Calculated properties

TiAl [R-3m] / SCAN (remark: doubtful: it includes the strain energy of another functional's geometry) / total energy with respect to the P$\bar{6}$m2 structure 73.05 meV per atom